Computed values

We ran rev-vdW-DF2 on SiH3OH* → SiH2OH* + H* on Ru(0001) (remark: this method missed its lab check; it probably has a faster way to split; no saddle was found on the path; a reactant or product has no intact minimum) and found that its maximum energy along the proposed reaction path, relative to the gas-phase reactant is -2.72 eV.
We ran optB88-vdW//rev-vdW-DF2 on SiBr4* → SiBr3* + Br* on Mo(111) (remark: the same calculation in rev-vdW-DF2 missed its lab check; it probably has a faster way to split; no saddle, as the path falls straight to the products; a reactant or product has no intact minimum; further bonds break past the saddle) and found that its maximum energy along the proposed reaction path, relative to the gas-phase reactant is -3.94 eV.